Simulation summary

We ran DFT-LDA on the (110) face of Au8Ge (I4/mmm) (6.2 Å thick) (remark: doubtful: it includes the strain energy of another functional's geometry) and found that its E_surf is 1.63 J m-2.

When neutral N at an interstitial site (N_i) in Hf3Co2Zn3 (P31m) (supercell size: 24 atoms) is calculated with HSE06 hybrid DFT, the DOS near E_F (about ±0.4 eV) is 0.471 states/eV per atom.

We ran r2SCAN meta-GGA on the (110) face of Sc6S5 (C2/m) (15.5 Å thick) and found that its E_surf is 1.22 J m-2.

We ran DFT (PBEsol) on Pb on the Li site (Pb_Li) in lithium iodate (P3) (substituted fraction x = 1/6) and found that its ΔE_sub is 4.49 eV.

We ran DFT (PBEsol) on a neutral P vacancy defect (Vac_P) in LiNi2P2 (I4/mmm) (supercell size: 25 atoms) and found that its DOS near E_F (about ±0.4 eV) is 0.528 states/eV per atom.

When the (10-10) surface of Y3ZnAl2 (P-3m1) (4.4 Å film) is calculated with rMGGAC, the DOS near E_F (about ±0.2 eV) is 0.742 states/eV per atom.

We ran DFT (PBEsol) on Hf8Si (I4/mmm) and found that its computed electronic band gap is 0.00 eV.

We ran HSE06 hybrid DFT on the (11-20) face of YAuSi (P-6m2) (4.3 Å thick) (remark: doubtful: it includes the strain energy of another functional's geometry) and found that its E_surf is 1.46 J m-2.